Simulation summary

LiNi6Si4 (P-6m2), elements: Ni and Si; DFT-r2SCAN; energy of the cheapest swap of Ni and Si: 2.18 eV